First-principles data

K3Ba2NpS6 in C2/m | r²SCAN+rVV10 | electrons per atom (filled shells, K 3p): 6.0 | band centre from the valence band top (filled shells, K 3p): -13.17 eV | electrons per atom (filled shells, Ba 5p): 6.0 | band centre from the valence band top (filled shells, Ba 5p): -11.98 eV | electrons per atom (filled shells, Np 6d): 2.6 | electrons per atom (filled shells, Np 5f): 3.9
orthorhombic Ga₅Sc in Cmmm | r²SCAN | states at the Fermi level: 0.48 per eV per atom